First-principles data

Task: estimate the rev-vdW-DF2//r²SCAN+rVV10 result for the etch step *Sr + *OH + HBr(g) → *Sr-Br + H2O(g) (HBr turning OH into H2O, with its Br going to Sr; once the site has reacted with 1 HBr) on clean SrO-terminated (001) surface of tetragonal SrTiO₃ (1.21 nm² cell) (remark: not checked against measurements).
Answer: net reaction energy including product desorption, relative to the separated reactants -0.98 eV

Q: What does r²SCAN+rVV10//rev-vdW-DF2 give for the dissociation of adsorbed AlH₂F into adsorbed AlH₂ and F on the Al/Ir-terminated IrAl(110) surface (remark: this method puts whole depositions too far uphill; a bond is so stretched that an adsorbate may be little more than its pieces)?
A: The reaction energy at infinite separation of the adsorbed species is 1.66 eV.

Task: estimate the RPBE//rev-vdW-DF2 result for cyclo[CH₂CHCHCHCHCH]* decomposition to C₆H₆* and adsorbed atomic hydrogen on the (0001) surface of cobalt (remark: not checked against measurements).
Answer: reaction energy at infinite separation of the adsorbed species -0.47 eV

Task: estimate the rev-vdW-DF2//r²SCAN+rVV10 result for the reaction AlMe3 → AlMe2* + Me* (AlMe3 = trimethylaluminium) at a full inhibitor layer of aniline (bound by aniline → C6H6N* + ½ H2; 1.9 per nm²) on clean Ru(0001) (1.57 nm² cell) (remark: not checked against measurements).
Answer: final-state energy with products adsorbed, relative to reactants at infinite separation -1.38 eV

Q: What does HSE06-D3(BJ)//r²SCAN+rVV10 give for the reaction I* + H* → HI(g) (recombinative desorption) at facing atoms of two dimer rows (Ge-I and Ge-H) on otherwise bare Ge(001)-(2×1) (2.56 nm² cell) (remark: not checked against measurements)?
A: The ΔE_rxn (separated products) is 2.00 eV.

Task: estimate the r²SCAN+rVV10//rev-vdW-DF2 result for the formation of CH₄* and Si* from SiCH₃* and H* on the Ni-terminated (100) facet of delta-Ni₂Si (axis convention b < a < c) (remark: not checked against measurements; the surface itself rearranges).
Answer: reaction energy at infinite separation of the adsorbed species 0.30 eV

Task: estimate the RPBE//rev-vdW-DF2 result for the reaction NO* → N* + O* on Rh(111) (remark: not checked against measurements).
Answer: reaction energy at infinite separation of the adsorbed species -0.71 eV

Q: What does optB88-vdW//rev-vdW-DF2 give for the reaction CH3CH2CH3* → CH3CHCH3* + H* on Si-terminated tetragonal WSi2(112) (remark: not checked against measurements)?
A: The reaction energy at infinite separation of the adsorbed species is -0.86 eV.

Q: What does RPBE//rev-vdW-DF2 give for NbF* → Nb* + F* on Si-terminated NbSi₂(101̄2) (remark: this method puts whole depositions too far uphill; the surface itself rearranges)?
A: The reaction energy at infinite separation of the adsorbed species is 1.08 eV.

Q: What does HSE06-D3(BJ)//r²SCAN+rVV10 give for the etch step *Ti + *OH + HF(g) → *Ti-F + H2O(g) (HF turning OH into H2O; once the site has reacted with 1 HF) on pristine (001) facet of anatase TiO₂ (1.28 nm² cell) (remark: not checked against measurements)?
A: The net reaction energy including product desorption, relative to the separated reactants is 0.28 eV and the ΔE_rxn (separated reactants → separated products, most favourable site found) is -0.19 eV.

Task: estimate the r²SCAN+rVV10 result for the reaction N-H* + MoO2Br2 → N-MoO2Br* + HBr on a-Si₃N₄ with an areal density of 4.3 per nm² for NH₂ and 4.3 per nm² for NH (1.16 nm² cell) (remark: not checked against measurements; its edge-sharing tetrahedra may be unusually reactive; one patch of a glass that a learned potential made; the adsorbed by-product has given its proton to another atom; the slab has a lower form).
Answer: final-state energy with products adsorbed, relative to reactants at infinite separation -1.47 eV and reaction energy for desorption of the gaseous product 1.41 eV

Task: estimate the optB88-vdW//r²SCAN+rVV10 result for the reaction C4H7O2* + H* → C3H8 + CO2* at a full inhibitor layer of butanoic acid (bound by nPrCOOH + OH* → C4H7O2* + H2O; 4.5 per nm²) on a-Al₂O₃ (7.2 OH/nm²) (1.11 nm² cell) (remark: r2SCAN+rVV10 missed its lab check on layers' densities and losses; a product that is written as adsorbed lies loose; one patch of a glass that a learned potential made; other bonds change too; the slab has a lower form).
Answer: reaction energy excluding product desorption 0.43 eV, ΔE_rxn to the separated products 0.79 eV and reaction energy for desorption of the gaseous product 0.36 eV